Calculated properties

compound  symmetry  case  theory  remark  result
ordered AlSb0.5As0.5  P-4m2  Al-site Ca (Ca_Al), ordered alloy, under the most favorable growth conditions for the defect, Δμ_Ca = -2.25 eV and Δμ_Al = -0.48 eV relative to the elemental phases  r2SCAN+rVV10 with HSE06 band edges  not checked against measurements  formation energy with Fermi level at valence band top (charge -1) 2.56 eV; formation energy with Fermi level in mid gap 1.89 eV
orthorhombic Sb2S3  -  Ar interstitial defect (Ar_i), best-case growth conditions for incorporation, μ_Ar = 0 eV with the elemental standard state as zero  r2SCAN+rVV10 with HSE06 band edges  a lower state may be missing; the guest may have taken a host atom's site; not converged with the cell's size; not checked against measurements  formation energy with Fermi level at valence band top (charge +2) 0.34 eV
ordered Mg0.5Zn0.5Se  P-4m2  Se-site As (As_Se), ordered alloy, under the most favorable growth conditions for the defect, Δμ_As = -0.2 eV and Δμ_Se = -1.46 eV relative to the elemental phases  r2SCAN+rVV10 with HSE06 band edges  an unsure finite-size correction; not checked against measurements  formation energy with Fermi level at valence band top (charge +4) 0.77 eV
ordered In0.25Al0.75As  P-43m  Al-site Hf (Hf_Al), ordered alloy, under the most favorable growth conditions for the defect, Δμ_Hf = -1.52 eV and Δμ_Al = -0.47 eV relative to the elemental phases  r2SCAN with HSE06 band edges + a polaron self-interaction correction  not checked against measurements  formation energy with Fermi level at valence band top (charge 0) 2.31 eV
B4C  Cm  interstitial Au, in the growth that favours it most, with chemical potentials relative to the elements of 0 eV for Au  r2SCAN with HSE06 band edges  a lower state may be missing; an unsure finite-size correction; not checked against measurements  formation energy with Fermi level at valence band top (charge +3) 7.02 eV; formation energy with Fermi level at valence band top (charge +2) 6.76 eV; formation energy with Fermi level at valence band top (charge -4) 21.50 eV
ferroelectric SrBi2Ta2O9  -  Sr-site Mn (Mn_Sr), Δμi = 0 for all elements, relative to the elemental phases  HSE06 hybrid DFT  an unsure finite-size correction; a hybrid suits this metal reservoir poorly; not checked against measurements  formation energy with Fermi level at valence band top (charge +5) -0.20 eV
1T-HfS2  -  Hf-site K (K_Hf), best-case growth conditions for incorporation, μ_K = -2.61 eV and μ_Hf = -5.1 eV with the elemental standard states as zero  r2SCAN+rVV10 with HSE06 band edges  a lower state may be missing; not converged with the cell's size; not checked against measurements  formation energy with Fermi level at valence band top (charge -2) 5.70 eV
ordered Hf0.5Zr0.5O2  P-1  K interstitial defect (K_i), alloy with ordered site occupancies, growth conditions best suited to forming the defect, μ_K − μ_K(elemental) = -0.03 eV  r2SCAN with HSE06 band edges  a lower state may be missing; the defect may not keep this charge in a larger cell; not checked against measurements  formation energy with Fermi level at valence band top (charge -1) 11.45 eV; formation energy with Fermi level at valence band top (charge -3) 22.35 eV
ordered InAs0.25P0.75  P-43m  Li interstitial defect (Li_i), alloy with ordered site occupancies, growth conditions best suited to forming the defect, μ_Li − μ_Li(elemental) = -0.93 eV  r2SCAN+rVV10 with HSE06 band edges + a hydrogenic model with r2SCAN's band mass  a lower state may be missing; not checked against measurements  formation energy with Fermi level at valence band top (charge 0) 0.50 eV
MgZn3Se4  P-43m  Re on Zn's site, an ordered alloy, with chemical potentials relative to the elements of 0 eV for Re and 0 eV for Zn  r2SCAN with HSE06 band edges + a polaron self-interaction correction  not checked against measurements  formation energy with Fermi level at valence band top (charge 0) 5.04 eV
WO3  P2_1/c  O-site As (As_O), Wyckoff site 4e with 2 W neighbors at an average distance of 1.91 Å, under the growth conditions most favorable to the defect, Δμ_As = 0 eV and Δμ_O = -2.3 eV relative to the elemental phases  r2SCAN with HSE06 band edges  a lower state may be missing; an unsure finite-size correction; not checked against measurements  formation energy with Fermi level at valence band top (charge +7) -14.39 eV; formation energy with Fermi level in mid gap -3.52 eV
4H-SiC  P6_3mc  Si-site B (B_Si), at the 2b Wyckoff position, CN = 4 (C), d_avg = 1.89 Å, growth conditions most favourable for incorporation, Δμ(B) = -0.16 eV, Δμ(Si) = -0.59 eV, zero = pure element  r2SCAN with HSE06 band edges  not checked against measurements  formation energy with Fermi level at valence band top (charge 0) 2.56 eV
ordered Ga0.75Al0.25P  P-43m  Ga-site Mo (Mo_Ga), ordered alloy, under the most favorable growth conditions for the defect, Δμ_Mo = -0.47 eV and Δμ_Ga = -0.1 eV relative to the elemental phases  r2SCAN with HSE06 band edges  an unsure finite-size correction; not checked against measurements  formation energy with Fermi level at valence band top (charge +3) 2.76 eV
ordered Ga0.5Al0.5Sb  P-4m2  Al-site Si (Si_Al), ordered alloy, under the most favorable growth conditions for the defect, Δμ_Si = 0 eV and Δμ_Al = -0.48 eV relative to the elemental phases  r2SCAN+rVV10 with HSE06 band edges  not checked against measurements  formation energy with Fermi level at valence band top (charge +1) 0.07 eV; formation energy with Fermi level at valence band top (charge -1) 2.80 eV; formation energy with Fermi level in mid gap 0.62 eV
ordered Ga0.25Al0.75P  P-43m  Al-site Sr (Sr_Al), ordered alloy, under the most favorable growth conditions for the defect, Δμ_Sr = -2.39 eV and Δμ_Al = -1.25 eV relative to the elemental phases  r2SCAN with HSE06 band edges  not converged with the cell's size; not checked against measurements  formation energy with Fermi level at valence band top (charge +2) 3.44 eV; formation energy with Fermi level at valence band top (charge +1) 3.19 eV; formation energy with Fermi level at valence band top (charge -1) 4.29 eV; formation energy with Fermi level in mid gap 3.14 eV
GaAl7N8  Cm  Ir on Al's site, an ordered alloy, on the 4b site with 4 N neighbours at a mean 1.89 Å, in the growth that favours it most, with chemical potentials relative to the elements of -0.98 eV for Ir and -2.23 eV for Al  r2SCAN with HSE06 band edges  an unsure finite-size correction; not checked against measurements  formation energy with Fermi level at valence band top (charge +3) 2.76 eV; formation energy with Fermi level at valence band top (charge -3) 19.21 eV; formation energy with Fermi level at valence band top (charge -4) 24.82 eV
monoclinic ZrO2  P2_1/c  B interstitial defect (B_i), Δμi = 0 for all elements, relative to the elemental phases  HSE06 hybrid DFT  a lower state may be missing; not checked against measurements  formation energy with Fermi level at valence band top (charge -3) 18.14 eV
C-type La2O3  -  O-site S (S_O), best-case growth conditions for incorporation, μ_S = -5.02 eV and μ_O = -6.12 eV with the elemental standard states as zero  r2SCAN with HSE06 band edges  an unsure finite-size correction; not checked against measurements  formation energy with Fermi level at valence band top (charge +6) -6.37 eV; formation energy with Fermi level at valence band top (charge +5) -4.21 eV; formation energy with Fermi level at valence band top (charge +4) -3.86 eV
wurtzite BeO  -  Be-site Au (Au_Be), Δμi = 0 for all elements, relative to the elemental phases  HSE06 hybrid DFT  not checked against measurements  formation energy with Fermi level at valence band top (charge -3) 30.29 eV
CdTe  -  Te-site Br (Br_Te), best-case growth conditions for incorporation, μ_Br = -1.57 eV and μ_Te = -1.03 eV with the elemental standard states as zero  r2SCAN+rVV10 with HSE06 band edges + a hydrogenic model with r2SCAN's band mass  not checked against measurements  formation energy with Fermi level at valence band top (charge 0) 1.00 eV
ordered ZnSe0.25S0.75  P-43m  C interstitial defect (C_i), alloy with ordered site occupancies, growth conditions best suited to forming the defect, μ_C − μ_C(elemental) = 0 eV  r2SCAN with HSE06 band edges  a lower state may be missing; the defect may not keep this charge in a larger cell; an unsure finite-size correction; not checked against measurements  formation energy with Fermi level at valence band top (charge +3) 3.49 eV
cristobalite-like GeSe2  I-42d  Ge-site Ru (Ru_Ge), best-case growth conditions for incorporation, μ_Ru = -0.8 eV and μ_Ge = -0.06 eV with the elemental standard states as zero  r2SCAN+rVV10 with HSE06 band edges  a lower state may be missing; not checked against measurements  formation energy with Fermi level at valence band top (charge -1) 3.70 eV; formation energy with Fermi level at valence band top (charge -2) 5.62 eV